First-principles data

At the r2SCAN+U+rVV10 level, ClCr2FO2 [Pmm2] shows a magnetization of 0.88 T. According to r2SCAN, Hf3FeRh2GaAl2 [Imm2] has a magnetization of 0.16 T and a degree of spin polarisation at the Fermi energy of -59 %. At the r2SCAN level, Eu3OsO7 [Cmcm] shows a magnetization of 1.42 T and a degree of spin polarisation at the Fermi energy of 80 %. According to r2SCAN, Ag2MnAsS4 [I-4] has a magnetization of 0.26 T. According to r2SCAN, AlIn3Y5 [P63/mcm] has a magnetization of 0.039 T and a degree of spin polarisation at the Fermi energy of 22 %. At the r2SCAN level, HgO8PuV2 [C2/m] shows a magnetization of 0.23 T. According to r2SCAN+rVV10, Ba3Bi3Ti [Cmce] has a magnetization of 0.041 T and a degree of spin polarisation at the Fermi energy of 100 %. According to r2SCAN+rVV10, C24H22CuN4O10S2 [P-1] has a magnetization of 0.020 T. At the r2SCAN level, MnFePd14 [P4/mmm] shows a magnetization of 0.61 T and a degree of spin polarisation at the Fermi energy of -58 %. According to r2SCAN, FeV3 [P4/mmm] has a magnetization of 0.040 T and a degree of spin polarisation at the Fermi energy of 23 %. According to r2SCAN, Al6Am4O12Te [I-43m] has a magnetization of 0.80 T. At the r2SCAN level, FePd7 [I4/mmm] shows a magnetization of 0.57 T and a degree of spin polarisation at the Fermi energy of -59 %.